First-principles data

Crystal  Symmetry  System  Theory  Result
Hf$_2$ZrRh  P4/mmm  -1.6% strain applied along the [110] axis  SG4  average DOS within approximately ±0.2 eV of the Fermi level 0.895 states/eV per atom; average Fermi velocity 3.536 10⁵ m/s; strain energy 2.265 meV/atom; uniaxial stress (+ tensile, − compressive) -2.236 GPa
LaZn$_3$  P6$_3$/mmc  constrained to the LaAl$_3$ lattice  optB88-vdW  average DOS within approximately ±0.2 eV of the Fermi level 0.895 states/eV per atom